When GaAl3N3As [P3m1, #156] (ε_biax = -2.4% in the (0001) plane, all other strains zero) is calculated with hybrid DFT (HSE06), the lowest zone-center optical phonon frequency (negative if imaginary) is 46.75 cm⁻¹.
When Ba2CaPbTe4 [P2/m, #10] is calculated with DFT (PBEsol), the lowest zone-center optical phonon frequency (negative if imaginary) is 37.91 cm⁻¹, the average high-frequency dielectric constant is 8.249 and the static refractive index n(0) averaged over directions is 2.872.